| Compound | Space group | Theory | Remark | Total magnetic moment per atom [Bohr magnetons per atom] |
|---|---|---|---|---|
| RhZn$_2$ | Fddd | DFT-r2SCAN | - | 0.00 |
| Ta4B2O13 | P-1 | DFT-PBE | - | 0.00 |
| TiFeCoGe | P4/nmm | DFT-r2SCAN | - | 0.01 |
| yttrium oxide iodide | P4/nmm | DFT-PBE | - | 0.00 |
| TmNiBi | F-43m | DFT-r2SCAN | 4f moments left out | 0.00 |
| BaAg2SnS4 | I222 | HSEsol | - | 0.00 |
| MgCdPN$_3$ | Cc | HSEsol | - | 0.00 |
| ThUOs$_2$B$_6$ | P-6m2 | DFT-PBE | - | 0.00 |